Simulation summary

PBE0-D3(BJ)//ωB97X-D3(BJ) gives the gas-phase dissociative electron attachment e⁻ + Ti(C5Me5)(OMe)2 → Ti(OMe)2⁻ + C5Me5 (remark: not checked against measurements) a thermochemical threshold at 0 K of 3.42 eV.